B3LYP-D4/C-PCM predicts that the second transition state in the aqueous oxidation of the Si-Ge bond of Si(OH)F2-GeH3 (a cluster model of SiGe) by HO2⁻ (3 further explicit waters, etchant at 1 mol/L, multistep oxidation; at this point: Ge-O forms, Si-Ge breaks, O-O breaks and H transfer) has a r(Si–Ge_leaving) of 2.532 angstrom and an imaginary-mode frequency νi (magnitude) of 413 cm-1.
r2SCAN gives an O atom (bonded to 3 In and 1 Ga; 3.03 Å from the defect) at an O vacancy (charge 0; the missing O was bonded to 4 In; nearest metals In at 1.5 Å, In at 2.2 Å, In at 2.2 Å, In at 2.5 Å and In at 3.7 Å) in amorphous In-Ga oxide (In:Ga = 3:1) (remark: not checked against measurements; a learned potential made the glass; with the core hole its sign may differ) a ΔEB(O 1s, initial state) with respect to the pristine-film O average of 0.43 eV and an initial-state contribution to the O 1s binding energy shift, referenced to the same atom with no defect present of 0.00 eV.
rev-vdW-DF2 gives the band of the Si-O stretch of O bonded to Si and Zr (mixed with the Zr-O stretch of O bonded to Si and Zr; one mode per cell) at the reacting site after the step Zr-O-H* + HfCl4 → Zr-O-HfCl3* + HCl (earlier: ZrCl4 binds at O-H and loses Cl as HCl, then H2O replaces the grafted group's Cl with OH, releasing HCl (three times)) on α-cristobalite SiO2(101) with 4.9 single silanols per nm² (1.6 nm² cell) (remark: such values missed their lab check in r2SCAN+rVV10; the product may have lower forms) a harmonic vibrational frequency of 984 cm-1.
HSE06 on r2SCAN geometries predicts that an O atom (bonded to 1 Ga and 2 Zn; 3.72 Å from the defect) at an O vacancy (charge 0; the missing O was bonded to 1 In and 3 Zn; nearest metals In at 1.8 Å, Zn at 1.9 Å, Zn at 2.1 Å, Zn at 2.7 Å and Zn at 3.7 Å) in amorphous In-Ga-Zn-O (In:Ga:Zn = 5:1:6) (remark: such values missed their lab check; a learned potential made the glass) has an oxygen-17 quadrupolar coupling C_Q of 4.01 MHz.
HSE06 + one-dimensional multiphonon theory gives the complex formed by fluorine in an interstitial position and a substitutional tin dopant (F_i–Sn_Si) in diamond cubic silicon (net spin 1 μB at charge 0 and 0 μB at charge -1, in a metastable form at charge 0) (remark: one charge is never the lowest (negative U); other routes probably dominate; such values missed their lab check badly, and real capture can be far faster) a σn(T = 300 K) for direct multiphonon capture of an electron at a defect of charge 0 of 2.4e-22 cm², a σn(T = 150 K) for direct multiphonon capture of an electron at a defect of charge 0 of 2.4e-24 cm², a σn(T = 450 K) for direct multiphonon capture of an electron at a defect of charge 0 of 6e-21 cm², an electron capture coefficient Cn at 300 K by direct multiphonon capture, initial charge state 0 of 5.1e-15 cm³/s and an Ea of the electron capture cross section around 300 K, defect initially in charge state 0 of 0.20 eV.
r2SCAN predicts that Mg on Si's site next to vanadium (V, which isn't a vacancy) on Si's site in 4H-SiC in P63mc (4H polytype, charge +1, Cs symmetry, local vibrational mode: the 4th highest of 4, mostly of atoms other than the defect's Mg, in a phonon gap) (remark: its lab check passed, but had no case like this) has a harmonic wavenumber shift Δν̃ of the ²⁶Mg-labelled defect relative to the ²⁴Mg defect of -0.6 cm-1.
harmonic transition-state theory on RPBE//rev-vdW-DF2 gives the reaction ScCp2Cl* → Sc(cyclo[CCHCHCHCH])CpCl* + H* on Al/Sc-terminated Al3Sc(111) precovered with 6.9 CH3 per nm² (2.03 nm² cell) (remark: the barrier may be far too high, as the path may not begin at the reactant's lowest pose; the surface itself rearranges; the layer rearranges into a higher form than its reference, and a lower one may exist; may be too fast, as any rise to the separated fragments isn't counted; the reactant is unbound in this method, so this means little) a log10 of the forward rate constant in s⁻¹ at 200 °C of -9.4, a log10 of the forward rate constant in s⁻¹ at 300 °C of -5.5 and a log10 of the forward rate constant in s⁻¹ at 400 °C of -2.8.
r2SCAN-D4//ωB97X-D3(BJ) gives the gas-phase oxidative addition Rh(EtCp)(CO) + CH4 → RhH(EtCp)(CH3)(CO) (remark: the same calculation in ωB97M-V missed its lab check on transition metals' reaction enthalpies) a 298 K reaction enthalpy of -88.0 kJ mol⁻¹.
r2SCAN+rVV10 predicts that antipolar orthorhombic (Pbca) HfO2 with Y on 3.12% of the cation sites and P on 3.12% of the cation sites (stress-free, one quasi-random Hf30YPO64 cell) (remark: not checked against measurements) has a theoretical energy band gap (counting any defect levels) of 4.55 eV.
binary-encounter-Bethe (BEB) theory on G0W0 levels//ωB97X-D3(BJ) predicts that gaseous IrBr (name: iridium monobromide) (remark: not checked against measurements) has a peak value of the total electron ionisation cross-section Q_ion of 12.0 Å² and an energy of the electron-impact ionisation cross-section maximum of 63 eV.
HSE06 on r2SCAN geometries gives an O atom (bonded to 3 In and 1 Zn; to 4 In without the defect; 3.19 Å from the defect) at an O vacancy holding two H (charge 0; as two H on metals; the missing O was bonded to 3 In; nearest metals In at 1.8 Å, In at 2.3 Å, In at 2.4 Å, In at 3.1 Å and In at 3.3 Å) in a-In-Zn-O (cation ratio In:Zn = 5:1) (remark: such values missed their lab check; a learned potential made the glass) an oxygen-17 quadrupolar coupling C_Q of 2.09 MHz.
B3LYP-D4/C-PCM predicts that the cleavage of the Sc–N bond by HF in water for the Sc(OH)2(H2O)-NHSc(OH)2(H2O) cluster model of ScN (3 further explicit waters, etchant at 1 mol/L, a path on which the metal first binds the new group) (remark: this method missed its lab check; the metal has fewer neighbors than in many solids, so may react far more easily than its film; the metal may hold too few waters; ωB97M-V's barriers on metals are below measured ones; forms with a further bridge, which can be much lower, were left out) has a rise in G at 25 °C evaluated between the same two points as the ωB97M-V barrier of 50.9 kJ mol⁻¹.
rev-vdW-DF2//r2SCAN+rVV10 gives the reaction O-H* + O-Ti(NMe2)3* → (O)2Ti(NMe2)2* + HNMe2 (later ligand exchange; following O-H* + Ti(NMe2)4 → O-Ti(NMe2)3* + HNMe2; the grafted Ti is bonded to one O and one OH of the surface) on hydroxylated hexagonal La2O3(0001) surface with 10.0 OH/nm² (1.20 nm² cell) (remark: not checked against measurements) a reaction energy, final state = products on the surface before desorption of -0.01 eV.
r2SCAN predicts that a Ga atom (bonded to 4 O; 3.87 Å from the defect) at interstitial H (charge -1; as H on metal; nearest metals Zn at 1.5 Å, Zn at 2.0 Å, Zn at 2.7 Å, Zn at 2.8 Å and Zn at 3.0 Å) in amorphous Ga-Zn oxide (Ga:Zn = 1:5) (remark: such values missed their lab check; a learned potential made the glass; usually not the lowest form at this charge; the sign means little, as η is near 1) has a quadrupole interaction constant C_Q of the ⁷¹Ga nucleus of 13.7 MHz and a quadrupolar asymmetry of 0.92.
rev-vdW-DF2 predicts that CHCCHCHCHO adsorbed on Pt(111) has a ΔE_ZPE,ads of 0.04 eV, a net Bader charge of the adsorbate of -0.30 e, a work function change upon adsorption at one adsorbate per 1.29 nm² of -0.79 eV and a maximum harmonic vibrational wavenumber of the adsorbate of 3026 cm-1.
PBEsol predicts that antipolar orthorhombic (Pbca) HfO2 with Sc on 3.12% of the cation sites and P on 3.12% of the cation sites (stress-free, one quasi-random Hf30ScPO64 cell) (remark: not checked against measurements) has a shortest lattice parameter of the pseudocubic cell of 4.988 angstrom, a length of the middle pseudocubic axis of 5.061 angstrom and a longest edge of the pseudocubic cell of 5.227 angstrom.
PBEsol on r2SCAN geometries gives vacancy-assisted silver migration in AlOs in #221 (on Al's site, paired with a vacancy of Al) (remark: the same calculation in r2SCAN missed its lab check; an upper bound) an activation energy of diffusion at a fixed vacancy concentration of 2.62 eV.
r2SCAN gives Rh interstitial in a-HfAl2O5 (charge -1, Fermi level at mid-gap, mean over cells' lowest sites) (remark: not checked against measurements; a learned potential made the glass; the glass settled further in some cells) a formation energy in the Rh-rich limit (bulk Rh reference) of 3.36 eV and a solution energy (atomic Rh reference) of -2.04 eV.
r2SCAN gives cubic rocksalt (B1) GaN with strontium and germanium substituting 4.17% and 4.17% of the cations, respectively (stress-free, one quasi-random Ga44Sr2Ge2N48 cell) (remark: not checked against measurements) an a-axis length of 4.273 angstrom.
RPBE//rev-vdW-DF2 predicts that the reaction Al(N(CH3)2)3Cl* → Al(N(CH3)2)2Cl* + N(CH3)2* on Al-terminated D023-ZrAl3(110) has an ETS − EIS, with the adsorbed reactant as initial state of 0.34 eV.
ωB97M-V//r2SCAN+rVV10 predicts that MeOH adsorbed on GaN(0001), with three Cl for every four top Ga atoms (coverage 0.95 per nm², reacted: its O on 1 Ga, Cl came loose from the slab, and in the surface 6 Ga-Cl bonds opened and 2 Ga-Cl bonds formed) (remark: not checked against measurements; the slab has an unscreened polarization field; other products may be lower) has an energy of reactive adsorption from the gas phase, negative for exothermic adsorption of -0.84 eV.
HSE06-D3//r2SCAN+rVV10 gives SiHMe3 adsorbed on bare rutile TiO2(110) (coverage 0.87 per nm², reacted: split into SiC3H9 (on O) and OH (with O from the surface, unbound), 1 Si-H bond opened) (remark: not checked against measurements; electrons probably enter the slab's conduction band, so it's sensitive to the cell and method; depends on the slab's thickness; other products may be lower) an energy of reactive adsorption from the gas phase, negative for exothermic adsorption of -0.74 eV.
r2SCAN gives Ti-for-Al substitution in the TiN(001)/a-Al2O3/TiN(001) stack (excess O: 5.2 nm⁻²) (9.4 Å from the electrode's outer plane at interface 1, in the amorphous Al2O3, at a site bonded to 4 O, 8.6×10¹³ per cm²) (remark: one site in one model; includes a wider rearrangement of the stack; a lone defect's would differ; not checked against measurements) a formation energy at the electrode's Fermi level (against hcp Ti and fcc Al) of 0.32 eV.
PBEsol on HSE06 geometries predicts that the complex formed by hydrogen in an interstitial position and a calcium dopant on a gallium site (H_i–Ca_Ga) in beta-gallium(III) oxide (charge +1, spin 1/2, on the Ga site with 6 O at a mean 2.00 Å, about C1 symmetry, nucleus: H with 1 O at 1.00 Å, part of the defect, 4.24 Å from the atom with the most spin) has a ¹H Fermi contact coupling of 0.00 MHz, an axial component b of the ¹H hyperfine tensor (with A∥ = a + 2b) of 0.62 MHz and a net unpaired spin inside the atomic Voronoi polyhedron of 0.000 electrons.
harmonic transition-state theory on rev-vdW-DF2 predicts that the reaction Mo(CH2CHCHCH2)3* → Mo(CH2CHCHCH2)2(CH2CHCCH2)* + H* on Mo(110) precovered with 11.4 O per nm² (1.75 nm² cell) (remark: this method missed its lab check on clean surfaces' barriers; the layer has a lower arrangement that the search missed; the barrier may be far too high, as the path may not begin at the reactant's lowest pose; the layer rearranges into a higher form than its reference, and a lower one may exist; any barrier to entering the layer is left out; may be too fast, as any rise to the separated fragments isn't counted) has a base-10 logarithm of the reaction probability per incident gas molecule at 300 °C, if not blocked by the layer of 0.0.
DD-r2SCAN predicts that the complex formed by a tungsten dopant on a hafnium site and a tin dopant on a hafnium site (W_Hf–Sn_Hf) in monoclinic hafnia in #14 (in its lowest form at each charge) (remark: not checked against measurements) has a relaxation volume ΔV_rel of the 0 charge state of -2.5 Å^3.
RPBE//rev-vdW-DF2 gives the reaction SiCl2I2* → SiClI2* + Cl* on Ni/Si-terminated NiSi(010) (axes b < a < c) (remark: the path may rise further; only an estimate, as no saddle converged; the reactant is unbound in this method, so this means little) an ETS − EIS, with the adsorbed reactant as initial state of 0.24 eV.
DD-RSH-CAM predicts that Ir on Ge's site in Ge4SeS3 in P-1 (an ordered alloy, on the 2i site with 2 S + 1 Se neighbours at a mean 2.48 Å) (remark: spin-orbit coupling matters here, and is left out; less sure for a partly filled d or f shell; a charge may not be stable) has a donor level (0/+1) above Ev of 0.70 eV, a donor level (0/+1) below Ec of 0.87 eV, an acceptor level (-1/0) above Ev of 0.81 eV, an acceptor level (-1/0) below Ec of 0.76 eV, a double acceptor level (-2/-1) above Ev of 1.23 eV and a double acceptor level (-2/-1) below Ec of 0.34 eV.
HSE06 gives P on Si's site next to P on Si's site in β-Si3N4 in P63/m (net spin 1 μB at charge +1 and 0 μB at charge 0, in a metastable form at charge 0) (remark: one charge is never the lowest (negative U); such barriers missed their lab check, and real ones can be far lower) an electron capture barrier Eb (classical, CCD, initial charge state q = +1) of 0.72 eV, a nonradiative electron capture barrier in the Marcus approximation, charge state +1 before capture of 0.30 eV, a classical barrier to hole trapping by the defect in charge state 0, from configuration-coordinate curves of 0.61 eV and a hole capture barrier from Marcus theory (initial charge state 0) of 0.41 eV.
transition-state theory with Eckart tunneling on ωB97M-V//ωB97X-D3(BJ) gives the bimolecular oxidative-addition reaction between Ru(CH2CHCHCH2)(CO)2(g) and CH4(g) producing RuH(CH2CHCHCH2)(CH3)(CO)2(g) (remark: this method missed its lab check on rates; may be far slower at low pressure) a log10(k∞/cm³ molecule⁻¹ s⁻¹) at 100 °C of -21.5, a log10(k∞/cm³ molecule⁻¹ s⁻¹) at 200 °C of -19.7, a log10(k∞/cm³ molecule⁻¹ s⁻¹) at 300 °C of -18.6 and a log10(k∞/cm³ molecule⁻¹ s⁻¹) at 400 °C of -17.7.
r2SCAN on HSE06 geometries predicts that F on O's site next to Ti on Hf's site in HfZrO4 in Pc (polar orthorhombic phase, Hf and Zr in alternate (001) planes, charge -1, spin 1, on the O site with 2 Hf and 1 Zr at a mean 2.11 Å, about C1 symmetry, nucleus: Zr with 7 O at 2.05 to 2.26 Å, 3.89 Å from the atom with the most spin) (remark: hardly checked against measurements for such a metal; the isotropic part lacks core polarization; in a test radical the isotropic part was over 25% off the all-electron value) has a ⁹¹Zr anisotropic hyperfine coupling constant b (A∥ = a + 2b) of -0.26 MHz.
LAK with a full core hole on r2SCAN geometries predicts that an O atom (neighbours In at 2.13 Å (which has 6 O), In at 2.17 Å (5 O), In at 2.18 Å (5 O), In at 2.24 Å (5 O)) in a-In-Zn-O (cation ratio In:Zn = 2:1) (defect-free, quenched sample 2, 1 eV broadening, energy scale calibrated to ZnO's measured peak) (remark: such values missed their lab check; a learned potential made the glass) has an E_onset (O K-edge, σ = 0.25 Mb) of 531.48 eV, a center of mass of the O K-edge XAS spectrum between 528 and 548 eV of 538.30 eV, a photon energy of the 1st of 3 absorption maxima at the oxygen K edge of 533.2 eV, an O K-edge NEXAFS peak energy (2nd peak out of 3) of 537.0 eV and an energy of the 3rd of 3 absorption maxima at the oxygen K edge of 539.7 eV.